Calculated properties

Formula & Symmetry & System & Functional & Remark & Result \\
\hline
Al₈Mo₃ & C2/m, No. 12 & randomly placed Mo vacancies, defect-to-lattice-site ratio 6.1:100, corresponding to 22% of the molybdenum positions & LDA on PBEsol geometries & - & DOS at EF 0.25 states/(eV atom) \\
adsorbed AsH₃ on alpha-cristobalite SiO₂(101), 4.9 single SiOH/nm² & - & molecularly adsorbed at 0.61 per nm² & r2SCAN+rVV10 & - & shortest nonbonded As···H distance between adsorbate As and surface H 2.59 Å; largest Δr(As–H) upon adsorption -0.007 Å \\
wurtzite GaN & P6₃mc, No. 186 & Rh_Ga, energetically preferred configuration in each charge state & HSE06 & not checked against measurements & ΔE^f (q = 0, hydrostatic, ΔV/V0 = -1.5%) 75 meV; ΔE^f (q = 0, hydrostatic, ΔV/V0 = +1.5%) -73 meV; formation enthalpy change of the defect in charge state 0 with -2% equibiaxial strain in the (001) plane 289 meV; formation enthalpy change of the defect in charge state 0 with +2% equibiaxial strain in the (001) plane -302 meV; formation enthalpy change of the defect in charge state 0 with uniaxial loading along [100] to -1% strain, preferred orientation 46 meV; formation enthalpy change of the defect in charge state 0 with uniaxial loading along [100] to +1% strain, preferred orientation -56 meV \\
substitutional Co on the Si site at the Si-terminated CoSi₂(111)/Ta-terminated WC-type TaN(0001) coincidence interface & - & one antisite atom per 0.86 nm², 7:12 coincidence of surface cells, 10.9° rotation, TaN strained by -2.2% and -2.2% & r2SCAN & this method missed its lab check; an idealized interface, with no sites tried inside the TaN; the conductor would break within itself first & per-antisite change in the ideal work of separation (Rice–Wang), CoSi₂ fracture surface, negative if embrittling -0.60 eV; antisite-induced change in the work of separation per area, CoSi₂ fracture surface -0.11 J m⁻² \\